Relaxed structures from a DFT study of the reaction Si(SiH3)4(g) → Si(SiH3)3* + SiH3* (dissociative adsorption; Si(SiH3)3 goes to the Si adatom and SiH3 to the Si rest atom) at an adatom and the nearest rest atom (bare Si and bare Si) on clean Si(111)-2×2 with adatoms

They can include metastable forms and reference structures, such as a clean host or a free molecule. Learned potentials proposed many of the starting structures, and made any amorphous part.

A slab (H24Si104), relaxed in r2SCAN+rVV10 with the first 36 atoms held:
128
Lattice="13.3149 0 0 6.6575 11.5311 0 0 0 32.5" pbc="T T F"
H 0 0 6
H 6.657 0 6
H 3.329 1.922 6
H 9.986 1.922 6
H 6.658 3.844 6
H 13.315 3.844 6
H 3.329 5.766 6
H 9.986 5.766 6
H 6.657 7.687 6
H 13.315 7.687 6
H 9.986 9.609 6
H 16.644 9.609 6
Si 0 0 7.49
Si 6.657 0 7.49
Si 3.329 1.922 7.49
Si 9.986 1.922 7.49
Si 6.658 3.844 7.49
Si 13.315 3.844 7.49
Si 3.329 5.766 7.49
Si 9.986 5.766 7.49
Si 6.657 7.687 7.49
Si 13.315 7.687 7.49
Si 9.986 9.609 7.49
Si 16.644 9.609 7.49
Si 2.219 0 8.275
Si 8.877 0 8.275
Si 5.548 1.922 8.275
Si 12.205 1.922 8.275
Si 2.219 3.844 8.275
Si 8.877 3.844 8.275
Si 5.548 5.766 8.275
Si 12.205 5.766 8.275
Si 8.877 7.687 8.275
Si 15.534 7.687 8.275
Si 5.548 9.609 8.275
Si 12.205 9.609 8.275
Si 2.216 0.007 10.637
Si 5.548 1.921 10.588
Si 12.212 1.922 10.636
Si 2.215 3.838 10.637
Si 8.873 3.85 10.638
Si 5.556 5.766 10.637
Si 12.205 5.766 10.588
Si 8.873 7.682 10.636
Si 15.53 7.694 10.636
Si 5.548 9.61 10.588
Si 12.213 9.609 10.637
Si 15.53 11.524 10.637
Si 4.451 0.02 11.395
Si 7.743 1.921 11.395
Si 4.45 3.823 11.392
Si 11.108 3.865 11.394
Si 14.4 5.766 11.393
Si 4.45 7.709 11.393
Si 11.108 7.666 11.395
Si 7.743 9.609 11.394
Si 17.765 11.51 11.395
Si 14.423 1.922 11.46
Si 7.768 5.767 11.46
Si 14.425 9.609 11.462
Si 4.477 0.064 13.748
Si 7.691 1.921 13.748
Si 4.476 3.779 13.743
Si 11.134 3.91 13.747
Si 14.347 5.767 13.745
Si 11.134 7.621 13.747
Si 4.476 7.754 13.746
Si 7.69 9.61 13.746
Si 17.792 11.465 13.748
Si 14.422 1.922 13.836
Si 7.768 5.768 13.837
Si 14.425 9.609 13.839
Si 9.987 1.922 14.176
Si 3.328 5.766 14.17
Si 9.984 9.608 14.175
Si 3.321 1.922 14.649
Si 0.003 0.006 14.659
Si 13.318 3.839 14.658
Si 6.661 3.85 14.65
Si 9.98 5.765 14.659
Si 6.66 7.683 14.657
Si 13.318 7.693 14.659
Si 16.638 9.61 14.659
Si 13.318 11.524 14.66
Si 9.985 1.931 16.45
Si 16.637 5.777 16.442
Si 9.983 9.616 16.449
Si 3.464 1.927 17.046
Si 6.585 3.729 17.047
Si 6.587 0.123 17.063
Si 13.239 3.977 17.062
Si 10.135 5.769 17.063
Si 13.238 7.561 17.063
Si 6.581 7.82 17.06
Si 16.793 9.614 17.062
Si 19.895 11.404 17.062
Si 8.935 0.1 17.578
Si 12.097 1.926 17.574
Si 8.93 3.754 17.577
Si 15.588 3.945 17.566
Si 5.434 5.771 17.566
Si 15.587 7.598 17.576
Si 8.929 7.784 17.574
Si 12.091 9.609 17.578
Si 8.928 11.44 17.577
Si 5.542 1.932 18.148
Si 12.205 5.767 18.188
Si 18.862 9.612 18.188
Si 3.331 5.766 18.85
Si 9.989 1.926 18.854
Si 9.983 9.61 18.855
H 2.736 2.018 19.972
H 6.875 4.377 20.003
H 7.565 0.819 20.741
H 12.129 11.143 20.711
Si 2.931 2.413 21.393
Si 6.365 4.425 21.401
Si 6.317 0.544 21.502
H 5.524 5.643 21.55
H 2.259 3.723 21.61
Si 5.174 2.519 22.038
H 2.255 1.397 22.243
H 7.538 4.56 22.307
H 13.357 11.38 22.763
Si 5.126 2.636 24.379
H 4.493 3.9 24.838
H 4.356 1.496 24.942
H 6.51 2.583 24.918

A slab (H24Si104), relaxed in r2SCAN+rVV10 with the first 36 atoms held:
128
Lattice="13.3149 0 0 6.6575 11.5311 0 0 0 32.5" pbc="T T F"
H 0 0 6
H 6.657 0 6
H 3.329 1.922 6
H 9.986 1.922 6
H 6.658 3.844 6
H 13.315 3.844 6
H 3.329 5.766 6
H 9.986 5.766 6
H 6.657 7.687 6
H 13.315 7.687 6
H 9.986 9.609 6
H 16.644 9.609 6
Si 0 0 7.49
Si 6.657 0 7.49
Si 3.329 1.922 7.49
Si 9.986 1.922 7.49
Si 6.658 3.844 7.49
Si 13.315 3.844 7.49
Si 3.329 5.766 7.49
Si 9.986 5.766 7.49
Si 6.657 7.687 7.49
Si 13.315 7.687 7.49
Si 9.986 9.609 7.49
Si 16.644 9.609 7.49
Si 2.219 0 8.275
Si 8.877 0 8.275
Si 5.548 1.922 8.275
Si 12.205 1.922 8.275
Si 2.219 3.844 8.275
Si 8.877 3.844 8.275
Si 5.548 5.766 8.275
Si 12.205 5.766 8.275
Si 8.877 7.687 8.275
Si 15.534 7.687 8.275
Si 5.548 9.609 8.275
Si 12.205 9.609 8.275
Si 2.216 0.007 10.637
Si 5.548 1.922 10.589
Si 12.213 1.922 10.637
Si 2.215 3.838 10.637
Si 8.873 3.851 10.637
Si 5.556 5.766 10.637
Si 12.206 5.766 10.588
Si 8.873 7.681 10.637
Si 15.531 7.694 10.637
Si 5.548 9.61 10.589
Si 12.213 9.609 10.637
Si 15.531 11.525 10.637
Si 4.451 0.021 11.394
Si 7.744 1.922 11.395
Si 4.451 3.823 11.393
Si 11.109 3.866 11.394
Si 14.4 5.766 11.394
Si 4.451 7.709 11.394
Si 11.108 7.666 11.394
Si 7.744 9.609 11.395
Si 17.766 11.511 11.394
Si 1.11 1.922 11.46
Si 7.768 5.766 11.46
Si 14.425 9.609 11.46
Si 4.477 0.065 13.747
Si 7.693 1.923 13.748
Si 4.477 3.779 13.745
Si 11.136 3.913 13.747
Si 14.347 5.767 13.747
Si 11.135 7.62 13.748
Si 4.477 7.755 13.747
Si 7.691 9.61 13.748
Si 17.793 11.465 13.747
Si 1.109 1.923 13.835
Si 7.768 5.767 13.836
Si 14.425 9.609 13.836
Si 9.991 1.924 14.172
Si 3.328 5.766 14.17
Si 9.987 9.607 14.173
Si 0.004 0.007 14.656
Si 3.323 1.923 14.652
Si 13.32 3.839 14.657
Si 6.662 3.851 14.653
Si 9.979 5.765 14.659
Si 6.661 7.682 14.657
Si 13.318 7.695 14.658
Si 16.637 9.61 14.656
Si 13.32 11.526 14.655
Si 9.979 1.929 16.445
Si 16.638 5.774 16.442
Si 9.982 9.616 16.447
Si 6.589 0.122 17.057
Si 3.465 1.926 17.051
Si 6.584 3.729 17.052
Si 13.241 3.973 17.061
Si 10.131 5.768 17.063
Si 13.238 7.564 17.061
Si 6.583 7.817 17.06
Si 16.79 9.613 17.058
Si 19.896 11.407 17.059
Si 8.935 0.099 17.572
Si 12.094 1.924 17.569
Si 8.928 3.751 17.58
Si 15.589 3.944 17.57
Si 5.432 5.771 17.569
Si 15.586 7.598 17.571
Si 8.929 7.785 17.572
Si 12.092 9.612 17.576
Si 8.927 11.439 17.572
Si 5.546 1.925 18.149
Si 12.205 5.767 18.179
Si 18.861 9.611 18.179
Si 16.645 5.77 18.85
Si 9.985 1.918 18.852
Si 9.981 9.615 18.854
H 2.804 2.239 20.08
H 6.722 4.353 20.15
H 13.094 11.151 20.428
H 8.155 1.214 21.007
H 3.017 0.193 21.34
Si 3.172 1.672 21.406
Si 6.914 0.547 21.488
Si 6.124 4.303 21.512
H 5.021 5.3 21.575
Si 5.347 2.177 22.094
H 2.205 2.192 22.409
H 7.17 4.711 22.488
H 13.936 11.265 22.681
Si 5.27 2.166 24.437
H 4.689 0.89 24.93
H 4.433 3.287 24.938
H 6.638 2.31 25

A slab (H24Si104), relaxed in r2SCAN+rVV10 with the first 36 atoms held:
128
Lattice="13.3149 0 0 6.6575 11.5311 0 0 0 32.5" pbc="T T F"
H 0 0 6
H 6.657 0 6
H 3.329 1.922 6
H 9.986 1.922 6
H 6.658 3.844 6
H 13.315 3.844 6
H 3.329 5.766 6
H 9.986 5.766 6
H 6.657 7.687 6
H 13.315 7.687 6
H 9.986 9.609 6
H 16.644 9.609 6
Si 0 0 7.49
Si 6.657 0 7.49
Si 3.329 1.922 7.49
Si 9.986 1.922 7.49
Si 6.658 3.844 7.49
Si 13.315 3.844 7.49
Si 3.329 5.766 7.49
Si 9.986 5.766 7.49
Si 6.657 7.687 7.49
Si 13.315 7.687 7.49
Si 9.986 9.609 7.49
Si 16.644 9.609 7.49
Si 2.219 0 8.275
Si 8.877 0 8.275
Si 5.548 1.922 8.275
Si 12.205 1.922 8.275
Si 2.219 3.844 8.275
Si 8.877 3.844 8.275
Si 5.548 5.766 8.275
Si 12.205 5.766 8.275
Si 8.877 7.687 8.275
Si 15.534 7.687 8.275
Si 5.548 9.609 8.275
Si 12.205 9.609 8.275
Si 2.215 0.006 10.636
Si 5.548 1.922 10.589
Si 12.212 1.922 10.636
Si 2.215 3.838 10.636
Si 8.873 3.85 10.637
Si 5.556 5.766 10.637
Si 12.206 5.765 10.589
Si 8.873 7.681 10.637
Si 15.53 7.694 10.636
Si 5.548 9.609 10.589
Si 12.212 9.609 10.636
Si 15.53 11.525 10.636
Si 4.45 0.02 11.395
Si 7.743 1.922 11.395
Si 4.45 3.823 11.394
Si 11.108 3.864 11.395
Si 14.401 5.766 11.395
Si 4.45 7.708 11.394
Si 11.108 7.667 11.394
Si 7.744 9.609 11.394
Si 17.765 11.511 11.395
Si 1.11 1.922 11.457
Si 7.767 5.765 11.461
Si 14.424 9.609 11.457
Si 4.476 0.066 13.748
Si 7.691 1.922 13.748
Si 4.476 3.777 13.747
Si 11.134 3.91 13.748
Si 14.349 5.766 13.749
Si 11.134 7.622 13.748
Si 17.79 7.754 13.747
Si 7.691 9.611 13.747
Si 17.791 11.466 13.748
Si 1.109 1.923 13.83
Si 7.767 5.766 13.837
Si 14.424 9.61 13.831
Si 9.986 1.922 14.176
Si 3.33 5.765 14.176
Si 9.986 9.609 14.176
Si 0.004 0.009 14.653
Si 3.319 1.922 14.653
Si 6.66 3.85 14.656
Si 13.319 3.837 14.654
Si 9.98 5.766 14.657
Si 6.66 7.683 14.655
Si 13.319 7.696 14.654
Si 16.634 9.609 14.653
Si 13.319 11.524 14.653
Si 9.982 1.931 16.451
Si 3.331 5.77 16.451
Si 9.982 9.61 16.451
Si 6.583 0.123 17.055
Si 3.47 1.923 17.054
Si 6.583 3.72 17.056
Si 13.245 3.971 17.056
Si 10.131 5.768 17.056
Si 13.243 7.564 17.056
Si 6.584 7.815 17.054
Si 16.785 9.614 17.053
Si 19.897 11.412 17.053
Si 8.93 0.098 17.57
Si 12.094 1.926 17.573
Si 8.928 3.756 17.579
Si 2.276 3.94 17.574
Si 5.442 5.767 17.578
Si 15.589 7.595 17.573
Si 8.929 7.781 17.576
Si 12.093 9.609 17.574
Si 8.928 11.438 17.573
Si 5.544 1.918 18.164
Si 12.21 5.767 18.167
Si 18.859 9.616 18.161
Si 9.984 1.925 18.856
Si 3.332 5.767 18.858
Si 9.983 9.61 18.857
H 6.852 7.367 19.922
H 6.932 4.13 19.953
H 9.593 5.823 19.969
Si 6.677 3.967 21.41
Si 9.851 5.789 21.434
Si 6.681 7.617 21.378
H 5.208 3.964 21.638
H 5.229 7.683 21.686
H 7.316 8.917 21.718
H 10.621 4.559 21.751
H 10.657 6.982 21.801
H 7.246 2.669 21.856
Si 7.727 5.8 22.409
Si 7.638 5.808 24.737
H 6.222 5.814 25.184
H 8.304 4.6 25.287
H 8.312 7.014 25.282
